Ti6GaC (space group R-3) / r2SCAN meta-GGA / density 4.93 g/cm³ / energy above competing phases 94 meV/atom / cohesive energy 5.20 eV/atom / states at Fermi level 0.65 per eV per atom
GdAl23TiGe5O48 (space group P1) / r2SCAN meta-GGA / shear modulus 102 GPa / Young's modulus 259 GPa